{"compound": "CoCaSb2", "space_group": "P4/nmm, no. 129", "system": "pressure: 6 GPa", "method": "LDA", "volume [Å³ per atom]": 19.8}
{"compound": "GaInB2As4", "space_group": "Cm, no. 8", "system": "pressure: 10 GPa", "method": "r2SCAN", "onset of strong absorption (10 per μm) [eV]": 2.542, "reflectance at 589 nm [%]": 34.30, "refractive index at 589 nm": 3.819, "refractive index at 193 nm": 1.841, "extinction coefficient at 193 nm": 3.069}
{"compound": "RuScCs2O6", "space_group": "Fm-3m, no. 225", "method": "MACE-MPA-0 (machine-learned potential)", "volume [Å³ per atom]": 14.4}
{"compound": "Li4BaGeSi2", "space_group": "P4/mmm, no. 123", "method": "PBEsol", "lowest optical phonon at the zone centre (negative if imaginary) [cm⁻¹]": 81.01}